Simulation summary

r²SCAN with HSE06 band edges run on AuSn on GaSb(001) (remark: this method failed its lab check) finished: electron barrier = 0.45 eV, hole barrier = 0.09 eV
r²SCAN with HSE06 band edges run on NiSi/Si(100) metal-semiconductor junction, with O segregated at the interface (remark: this method failed its lab check) finished: electron barrier = 0.61 eV, hole barrier = 0.51 eV
r²SCAN with HSE06 band edges run on WB2/Ge(110) metal-semiconductor junction (remark: this method failed its lab check) finished: electron barrier = 0.57 eV, hole barrier = 0.08 eV
r²SCAN+rVV10 with HSE06 band edges run on monolayer ZrSe2 on Ru(10-10) (remark: the sheet didn't stay whole; this method failed a lab check: a barrier's change between two contacts, against spectra) finished: electron barrier = 0.465 eV, hole barrier = 0.577 eV